Calculated properties

formula  symmetry  method  result
MgSr2AsP  Cmc2_1  r²SCAN+rVV10  quadrupole coupling size (As) 54.5 MHz; highest NQR line (As) 30.5 MHz; field gradient Vzz (P) -2.13 ×10²¹ V/m²; field gradient's asymmetry (P) 0.18
NpRh2K2Se6  C2/m  r²SCAN+rVV10  mean Bader charge (K) 0.80 e; mean Bader charge (Rh) 0.35 e; mean Bader charge (Np) 1.83 e; mean Bader charge (Se) -0.69 e